1. indium monosulfide, sheet, uniaxial strain ε_xx = +2.4%, x ∥ shortest lattice vector: DFT-HSE06 computed smallest direct gap 2.788 eV